Computed values

Ne/1H-MoSe$_2$ (one Ne atom, pristine free-standing monolayer) / rev-vdW-DF2 on r2SCAN+rVV10 geometries (remark: r2SCAN+rVV10 missed its lab check on the few such cases measured) / physisorption energy (negative if bound) -0.034 eV / energy change from the free gas to the well inside the opening 6.65 eV
polar orthorhombic (Pca21) ZrO2 with Y on 6.25% of the cation sites and compensating vacancies on 1.56% of the O sites, (001) film at -3% biaxial strain, one quasi-random Zr30Y2O63 cell, uniform polarization reversal through the tetragonal structure / r2SCAN+rVV10 (remark: this method missed its lab check; real films switch at far lower fields) / intrinsic switching field from the maximum slope of the energy path, forward 9.1 MV/cm / intrinsic coercive field for backward switching, from the steepest slope of the energy path 7.8 MV/cm
V$_7$Al$_{45}$ (space group C2/m) / rev-vdW-DF2 / enthalpy of formation at 298 K (harmonic approximation) -0.155 eV/atom
amorphous In-Ga oxide (In:Ga = 1:1), O atom (bonded to 3 In and 1 Ga; 3.82 Å from the defect) at interstitial H (charge +1; as a hydroxyl; nearest metals In at 2.6 Å, Ga at 2.8 Å, In at 2.8 Å, Ga at 3.0 Å and Ga at 3.0 Å) / LAK on r2SCAN geometries (remark: such values missed their lab check; a learned potential made the glass; the sign means little, as η is near 1) / NQCC C_Q for ¹⁷O -2.25 MHz
CH$_3$* dissociation to CH$_2$* + H* at the (111) surface of copper / RPBE//rev-vdW-DF2 / activation energy from the adsorbed reactant 1.47 eV
H-passivated Si(111) (one H per top-layer Si) after substitution of Cl for H at 5.2 nm⁻², recoil ejection of SiCl from the surface, individual trajectory after a 8.998 eV surface-normal kick toward the vacuum on SiCl as a whole, linked to the slab by 3 Si–Si bonds, its Si located 2.07 Å below the uppermost atom, 1.15 nm² cell at 0 K / r2SCAN molecular dynamics / change in SiCl height from 0 to 9.94 fs 0.51 Å / change in SiCl height from 0 to 20.82 fs 1.02 Å / change in SiCl height from 0 to 35.24 fs 1.56 Å / change in SiCl height from 0 to 50.64 fs 2.01 Å / change in SiCl height from 0 to 72.64 fs 2.52 Å / change in SiCl height from 0 to 99.04 fs 3.01 Å
reaction Rh(acac)* → Rh(CH3C(O)CHC(CH2)O)* + H* on Si-terminated MnP-type RhSi(011) (axes b < a < c), acac: acetylacetonate / rev-vdW-DF2 (remark: this method puts whole depositions too far uphill) / ΔE$_{rxn}$ (species adsorbed separately) 0.59 eV
gaseous RuF(NH2)⁺, quartet, cation of: amidofluororuthenium / ωB97X-D3(BJ) / R_Ru–F 1.792 Å / R_Ru–N 1.824 Å / fluorine–ruthenium–nitrogen angle 121 degrees
Al–Me-amd bond scission in Al(Me-amd)(C$_2$H$_5$)$_2$* to Al(C$_2$H$_5$)$_2$* + Me-amd* on the Al/Rh-terminated RhAl(110) slab, Me-amd: N,N'-dimethylacetamidinate / rev-vdW-DF2 (remark: this method puts whole depositions too far uphill) / ΔE$_{rxn}$ (species adsorbed separately) 0.08 eV
4H-SiC (space group P6$_3$mc), Co interstitial defect (Co$_\text{i}$), 4H polytype, charge 0, spin 1/2, about Cs symmetry, nucleus: Si with 4 C at 1.86 to 1.98 Å and 1 Co at 2.24 Å, 2.24 Å from the atom with the most spin / hybrid DFT (HSE06) (remark: this charge is never the stable one) / spin density integrated over the atom's Voronoi cell -0.009 electrons / N$_s$↑ − N$_s$↓ in the atom's PAW sphere -0.001 electrons / spin-up minus spin-down p occupation in the atom's PAW sphere -0.006 electrons / d contribution to the site's PAW-sphere spin magnetisation 0.002 electrons
H2O adsorbed on Ge(110), with one H on each top Ge atom, coverage 0.74 per nm², intact / r2SCAN+rVV10 / minimum nonbonded O(ads)···Ge(surf) distance 3.44 Å / maximum change in O–H bond length upon adsorption 0.002 Å
gas-phase reaction Be(OMe)2 → BeH(OMe) + HCHO / transition-state theory on ωB97M-V//PBE0-D3(BJ) (remark: not checked against measurements) / log10 of the high-pressure-limit rate constant in s⁻¹ at 200 °C -12.4 / log10 of the high-pressure-limit rate constant in s⁻¹ at 300 °C -8.0 / log10 of the high-pressure-limit rate constant in s⁻¹ at 400 °C -4.9
Ru(0001) (clean surface), reaction Si(nBu)(OH)3 → C4H11O3Si* + H* (by C-H scission; Si(nBu)(OH)3 = butyltrihydroxysilane), surface cell area 1.01 nm² / rev-vdW-DF2//r2SCAN+rVV10 (remark: r2SCAN+rVV10 missed its lab check on barriers; crowded by its periodic images) / reaction barrier from the adsorbed state 0.52 eV / apparent barrier (transition state vs. separated reactants) -0.81 eV
amorphous SiO$_2$ after drying, with 1.4 free OH/nm² and exposed, strained Si centers, N atom (bonded to H and 2 C, and to Si of the surface) of intact adsorbed HNMe2, adsorbed at a surface density of 0.69 × 10¹⁴ per cm² / r2SCAN ΔSCF on r2SCAN+rVV10 geometries (remark: its lab check passed, but had no case like this; one small patch, and a learned potential made the glass; the surface is metastable, as it has a lower form) / N 1s BE (vs. E$_{vac}$ of the adsorbate-free surface, one-point calibration to experiment) 407.46 eV
Mo_3 cluster on the clean m-HfO$_2$($\bar{1}$11) surface, most favorable stacked or standing-up configuration / r2SCAN+rVV10 / shortest Mo-Mo bond length in the cluster 2.15 Å / shortest adsorbate–O(surface) distance 2.09 Å / overall charge state of the cluster from Bader charge analysis 0.42 e / sum of the Hirshfeld spin moments of the cluster atoms 0.1 μB / adhesion energy from a single-point free-cluster reference at the supported geometry (positive if bound) 3.77 eV
Si$_{0.5}$Ge$_{0.5}$(100)-(2×1) with one F per dimer atom, etch step (*Ge)2GeF2 → the surface without it + GeF2(g) (GeF2 leaving; once the site has reacted with 1 F2), 1.22 nm² supercell / HSE06-D3(BJ)//r2SCAN+rVV10 (remark: r2SCAN+rVV10 missed its lab check on desorption; one random arrangement of the alloy) / reaction energy with the separated products as the final state 2.26 eV / ΔE$_{des}$ of the gaseous product 0.85 eV
gas-phase dissociative ionization e⁻ + ZrF4(OMe2) → ZrF4⁺ + Me2O + 2 e⁻ / ωB97M-V//ωB97X-D3(BJ) (remark: not checked against measurements) / thermochemical reaction threshold ΔE(0 K) 14.68 eV
free pair of neutral chromium and zirconium atoms, lowest state found, head-on (180° c.m. scattering), c.m. energies / scalar-relativistic Hartree-Fock (remark: not checked against measurements) / closest-approach distance at 3 eV 1.963 Å / closest-approach distance at 10 eV 1.580 Å / closest-approach distance at 30 eV 1.292 Å / closest-approach distance at 100 eV 1.019 Å / closest-approach distance at 300 eV 0.804 Å / closest-approach distance at 1000 eV 0.583 Å
hydroxylated (0001) surface of α-Al$_2$O$_3$ with a bridging OH density of 15.3 nm⁻², C atom (in C2H6AlO3; bonded to 2 H, O and Al) of the adsorbed product of the step O-AlMe2* + O3 → O-AlMe(CH2-OOOH)* (earlier: AlMe3 monomer binds at O-H and loses Me as CH4), adsorbed at a surface density of 0.73 × 10¹⁴ per cm² / HSE06 ΔSCF on r2SCAN+rVV10 geometries (remark: not checked against measurements; the product may have lower forms) / C 1s core-electron binding energy shift (ΔCEBE) relative to C attached to 3 H and Al in an isolated Al(CH3)3 molecule -0.57 eV
amorphous Si$_3$N$_4$ surface with 4.3 NH$_2$ nm⁻² and 4.3 NH nm⁻², reaction N-H* + MoO2Cl2 → N-MoO2Cl* + HCl at a full inhibitor layer of hexafluoroacetylacetone (enol) (bound by Hhfac + NH2* → C5HO2F6* + NH3; 1.7 per nm²), surface cell area 1.16 nm², p = 10 Pa / transition-state theory on HSE06-D3(BJ)//r2SCAN+rVV10 (remark: not checked against measurements; its edge-sharing tetrahedra may be unusually reactive; one patch of a glass that a learned potential made; the slab has a lower form; with estimated vibrations) / Arrhenius activation energy of the reaction from the adsorbed state at 400 °C 0.87 eV / log k (base 10, k in s⁻¹) for the surface reaction from the adsorbed state at 400 °C 4.9 / log10 of the reverse rate constant in s⁻¹ at 400 °C 10.4 / lg of the reactive collision probability at the surface at 400 °C -9.2
the gas-phase reaction CrO2(NMe2)2 → CrO2H(NMe2) + MeN=CH2 / CCSD(T)//PBE0-D3(BJ) (remark: not checked against measurements) / Δ‡H at 298 K (one step) 204.5 kJ/mol
gaseous TiCl(OH)2⁺, singlet, cation of: chlorodihydroxotitanium / ωB97X-D3(BJ) / net atomic charge of titanium in the Hirshfeld scheme 0.99 e / net atomic charge of chlorine in the Hirshfeld scheme 0.00 e / Hirshfeld (stockholder) charge on each hydroxo group 0.00 e
one fluorine atom introduced into the amorphous TiN structure, strongest binding site in one cell, Ti neighbor distances 2.06/2.12/2.20 Å / DFT (r2SCAN) (remark: a learned potential made the glass) / F vib. freq. (lowest of 3, fixed host) 309 cm-1 / ν$_2$ of F (fixed host, ν$_1$ ≤ ν$_2$ ≤ ν$_3$) 341 cm-1 / highest of the three normal-mode frequencies of fluorine in a rigid host 386 cm-1
elementary reaction (CH$_3$)$_3$CN* → CH$_3$C(CH$_2$)(CH$_3$)N* + H* on Si-terminated MoSi$_2$(112) (tetragonal phase) at a preadsorbed Si coverage of 16.9 nm⁻², supercell area of 1.24 nm² / RPBE//rev-vdW-DF2 (remark: the surface itself rearranges; the layer rearranges into a lower form than its reference; the layer has a lower arrangement that the search missed; counts from the reactant's rearranged layer) / activation energy from the adsorbed reactant 2.33 eV / reverse barrier referenced to the products adsorbed separately 2.77 eV
N-doped Si$_3$Ge (P-4m2, 2.08% of Si sites substituted, 7.5×10²⁰ cm⁻³), ordered alloy, periodic array of neutral dopants, site beside 4 Si, at the undoped r2SCAN lattice, site symmetry m, no spin-orbit coupling / LAK on r2SCAN geometries (remark: not checked against measurements) / energy shift of the top of the valence band on doping, with the cores of the host atoms lined up -0.030 eV / valence-band-edge spectral weight after doping 88 % / N contribution to the valence band maximum 2.0 % / VBM exchange splitting ΔE$_{ex}$ (minority − majority) -0.026 eV / conduction-band shift ΔE$_c$ relative to the undoped crystal, aligned at the host cores 0.021 eV / CBM spectral weight 95 %
gas-phase dissociative electron attachment e⁻ + SeH(NEtMe) → Se(NEtMe)⁻ + H / ωB97M-V//ωB97X-D3(BJ) (remark: not checked against measurements) / thermochemical reaction threshold ΔE(0 K) 1.27 eV
B-Ta$_2$O$_5$, substitutional Cr on the Ta site (Cr$_\text{Ta}$) / DFT (r2SCAN) / number of unpaired spins in charge state +1 0.0 / number of unpaired spins in charge state 0 1 / number of unpaired spins in charge state -1 2 / number of unpaired spins in charge state -2 3 / m$_{loc}$(Cr), q = 0, PAW-sphere projection 1.10 μB / m$_{loc}$(Cr), q = -1, PAW-sphere projection 1.88 μB
a-InGaZnO (In:Ga:Zn = 2:1:2), O atom (bonded to 3 In; 3.03 Å from the defect) at an O vacancy (charge +2; the missing O was bonded to 2 In and 1 Zn; nearest metals In at 2.1 Å, In at 2.4 Å, Zn at 2.7 Å, Ga at 3.1 Å and Zn at 3.4 Å) / LAK on r2SCAN geometries (remark: such values missed their lab check; a learned potential made the glass) / NQCC C_Q for ¹⁷O 4.61 MHz
amorphous SiO$_2$ film on a monolayer of MoS$_2$, O atom (bonded to 2 Si at 1.63 to 1.64 Å with an angle of 118°; 1.8 Å into the amorphous SiO2 from the interface) in a stack / HSE06 on HSE06+D3(BJ) geometries (remark: one small model of the interface) / ground-state intrinsic atomic orbital charge q$_{IAO}$ of O -0.93 e
Al(C$_2$H$_5$)$_3$(a) → Al(C$_2$H$_5$)$_2$(a) + C$_2$H$_5$(a), Al$_3$Sc(111), Al/Sc termination / harmonic transition-state theory on optB88-vdW//rev-vdW-DF2 (remark: the same calculation in rev-vdW-DF2 missed its lab check on barriers) / log10 k$_f$(200 °C) in s⁻¹ 9.7 / log10 k$_f$(300 °C) in s⁻¹ 10.1 / log10 k$_f$(400 °C) in s⁻¹ 10.4 / base-10 logarithm of the per-site reverse rate constant in s⁻¹ at 300 °C and unit coverages 8.2 / log10 of the reaction probability per gas-surface collision at 300 °C 0.0
amorphous silicon oxycarbide with 9% C and no H (modelled as Si42C10O64), one Cl2 molecule, at one cell's bottleneck, in a ring of 10 Si, 1 C and 9 O atoms, centred 2.39 Å from the nearest atom of the undisturbed glass, closest contact Cl to O 2.62 Å / r2SCAN+rVV10 (remark: the glass is a bond-switching model; for the intact gas, which may also react with the glass) / site-to-site jump distance across the barrier 3.9 Å / maximum displacement of any glass atom between the initial and final states of the hop 0.3 Å / single-hop migration barrier from the shallower site (coarser settings) 0.32 eV / energy barrier for that single jump from its lower-energy side at coarser settings 1.61 eV
free pair of neutral chromium and copper atoms, lowest electronic state found, relative to the separated-atom limit / scalar-relativistic MP2 (remark: not checked against measurements) / interatomic potential at 1.5 Å 7.124 eV / interatomic potential at 1.8 Å 1.118 eV / interatomic potential at 2 Å -0.484 eV / interatomic potential at 2.2 Å -1.126 eV